Crystal & Space group & Case & Functional & Remark & Result \\
\hline
gaseous ScCl2(NMe2) & - & name: dichloro(dimethylamido)scandium & binary-encounter-Bethe (BEB) theory on G0W0 levels//ωB97X-D3(BJ) & not checked against measurements & ionization rate constant Kiz for Maxwellian electrons at Te = 2 eV 4.7e-16 m³/s; ionization rate constant Kiz for Maxwellian electrons at Te = 3 eV 4e-15 m³/s; ionization rate constant Kiz for Maxwellian electrons at Te = 5 eV 2.6e-14 m³/s; ionization rate constant Kiz for Maxwellian electrons at Te = 10 eV 1.4e-13 m³/s \\
monoclinic zirconia & P2₁/c & Ti–F defect pair (Ti(Zr)–F(O)), charge -1, spin 1, on the O site with 3 Zr at a mean 2.09 Å, about C1 symmetry, nucleus: Ti with 6 O at 2.14 to 2.29 Å and 1 F at 2.20 Å, part of the defect and with the most spin & PBEsol on HSE06 geometries & transition-metal guests' couplings missed their lab check; the orbital term is left out, and may be large & axial component of the ⁴⁷Ti hyperfine tensor, (A∥ − a_iso)/2 -2.43 MHz \\
amorphous gallium zinc oxide with an atomic Ga:Zn ratio of 1:2 & - & Zn atom (bonded to 4 O; 3.17 Å from the defect) at an O vacancy holding two H (charge 0; as two H on metals; the missing O was bonded to 1 Ga and 3 Zn; nearest metals Ga at 1.8 Å, Zn at 2.1 Å, Zn at 2.2 Å, Zn at 3.1 Å and Zn at 3.2 Å) & r²SCAN & not checked against measurements; a learned potential made the glass; includes a lasting rearrangement of the glass; with the core hole its sign may differ & Zn 1s XPS binding energy shift (initial-state approximation) referenced to the mean of all Zn sites in the defect-free film -0.01 eV; initial-state contribution to the Zn 1s binding energy shift, referenced to the same atom with no defect present 0.03 eV \\
Mo replacing Ru at the coincidence heterointerface of RuAl(110) and the Si-terminated (111) face of 3C-SiC & - & one solute atom per 1.64 nm², with SiC strained 0.8% and -1.3% to fit a 13:20 surface-cell match at 16.1° rotation & r²SCAN & not checked against measurements; an idealized interface, with no sites tried inside the SiC; the host has moments that may be an artifact & E_seg,min (from a substitutional site in bulk RuAl, negative if bound) -0.52 eV \\
adsorbed WCl₅ on hydroxylated bixbyite-type In₂O₃(111), 3.4 bridging OH/nm² & - & undissociated, 0.56 molecules/nm² & rev-vdW-DF2//r2SCAN+rVV10 & not checked against measurements; the gap nearly closes, so it's sensitive to the cell and method; a bond of the surface opens & adsorption energy, negative when adsorption is favourable -3.19 eV \\
Ru substituting for Si at the (011) twin boundary in MnP-type NiSi & - & 1.51 solute atoms per nm² & LAK + Landauer transport & the same calculation in r2SCAN missed its lab check on pure metals' clean boundaries; may not be converged & increase in resistance-area product over the clean boundary 0.7 fΩ m²; area-specific resistance 2.58 fΩ m²; 1 − T̄ (T̄ = mean electron transmission probability) 59.1 %; Landauer conductance divided by cross-sectional area 0.2287 ×10¹⁵ S/m² \\
interstitial hydrogen close to the interface of o-HfO₂(100) with amorphous SiO₂ & - & 1.8 Å deep in the amorphous SiO₂ measured from interface #1, number of bonds: 1 to O for charge +1 e, 1 to Si for charge -1 e & HSE06 & one site in one model; a metastable level; the H stays a proton, with its electrons on the stack's own atoms; this method missed its lab check; includes rebonding & vertical level for charge 0 → +1 above the VBM of orthorhombic HfO₂ 3.09 eV; lattice relaxation energy following the vertical 0 → +1 transition 2.03 eV; mass-weighted displacement ΔQ between charge states +1 and 0 7.7 amu^½ Å \\
Ta2AlC & P63/mmc & Ni on C's site & r²SCAN & not checked against measurements & solution energy of Ni relative to bulk Ni and diamond 4.51 eV \\
ferroelectric orthorhombic hafnium oxide & - & Zr–Ta defect pair (Zr(Hf)–Ta(Hf)), charge 0, spin 1/2, about C1 symmetry, nucleus: Zr with 7 O at 2.04 to 2.28 Å, part of the defect, 3.77 Å from the atom with the most spin & PBEsol on HSE06 geometries & not checked against measurements; the electron may be partly the host's own & quadrupole interaction constant eQV_zz/h for zirconium-91 17.4 MHz \\
the reaction Ru(C2H5)F4* → Ru(C2H4)F4* + H* on Al/Ru-terminated RuAl(110) & - & - & optB88-vdW//rev-vdW-DF2 & this method puts whole depositions too far uphill & ΔEr (each adsorbed species calculated separately) -0.29 eV \\
4H-silicon carbide & - & vanadium-on-Si substitution paired with an As-on-Si substitution, energetically preferred configuration in each charge state & r²SCAN & not checked against measurements & lowest eigenvalue of the elastic dipole tensor in charge state +1, with the Fermi level at the VBM (positive for lattice expansion) 3.0 eV; intermediate principal value of the force dipole tensor (elastic dipole, positive for dilation of the crystal) in the +1 charge state, EF at the valence band top 10.2 eV; largest principal elastic dipole component, q = +1, Fermi level referenced to and set at the VBM (positive sign for lattice dilation) 11.9 eV \\
gaseous PH(NEtMe)2 & - & name: bis(ethylmethylamino)phosphine & ωB97X-D3(BJ) & - & net Hirshfeld charge on the P atom 0.14 e; Hirshfeld charge of the lone H atom attached to the central P atom -0.02 e; Hirshfeld charge on each ethylmethylamido ligand -0.07 e \\
diffusion of the Si self-interstitial along the coincidence interface of B20 CoSi(001) with bcc Ta(110) & - & 6:15 surface unit cells, twist angle 1°, in-plane strain in Ta of 2.7% and -3.2% & RPBE & the same calculation in r2SCAN missed its lab check; an idealized interface; not relaxed in its magnetic state; the defect's lowest form includes an antisite, and might come apart; the interface was relaxed in a higher electronic state & lowest activation energy for migration along the boundary minus that in the bulk 0.85 eV; migration barrier in the easiest direction minus the bulk's, plus the segregation energy -3.36 eV \\
reaction of H₃O⁺(aq) with the ZrO₂ model cluster Zr(OH)₃-OZr(OH)₃ that hydrolyzes the Zr–O bond & - & 4 additional explicit water molecules, 1 M etchant, hydrolysis & LC-ωPBE-D3(BJ)/SMD//B3LYP-D4 & this method missed its lab check; the metal has fewer neighbors than in many solids, so may react far more easily than its film; the metal may hold too few waters; ωB97M-V's barriers on metals are below measured ones; forms with a further bridge, which can be much lower, were left out & Gibbs energy of activation at 25 °C taken as the largest increase from the reactants or any preceding minimum 53.3 kJ/mol; log10 of the reaction rate per bond in 1/s from the Eyring equation at 25 °C with 1 M etchant 3.4 \\
water-induced splitting of the Si–N linkage of Si(OH)₃-NHSi(NH₂)₃ (a molecular model of silicon nitride) in aqueous media & - & extra explicit H2O: 3, medium: pure water, mechanism: associative & ωB97M-V/SMD//B3LYP-D4 & this method missed its lab check & E_elec(RC) rel. to isolated reactants -47.4 kJ/mol; TS1 electronic energy relative to infinitely separated reactants (Si-O bond forming, H transferring) 6.6 kJ/mol; electronic energy change from the separated reactants to the first intermediate (adduct) -21.9 kJ/mol; electronic energy of the second saddle point (H transfer) relative to the separated-reactant asymptote 30.3 kJ/mol; electronic energy of the adduct intermediate IM2 with respect to the separated reactants -44.8 kJ/mol; electronic energy of TS3 (Si-N bond cleavage) relative to the separated reactants -40.3 kJ/mol \\
a free-standing (101) film of 8 cation layers cut from polar orthorhombic (Pca21) Hf0.5Zr0.5O2 & - & polar axis c, Hf and Zr in alternate planes, with 3 NH3 taken up on each face per 37 Å² cell & r2SCAN+rVV10 & not checked against measurements; includes the effect of the field from its faces' net charge; it may have no barrier to the lower form; only metastable & surface excess stress per side of the slab, parallel to the 5.04 Å cell axis (negative if compressive) -2.80 N/m; excess stress per surface transverse to the 5.04 Å cell edge (positive values tensile) -0.25 N/m; per-face excess shear stress magnitude along the 5.04 Å cell vector 0.41 N/m \\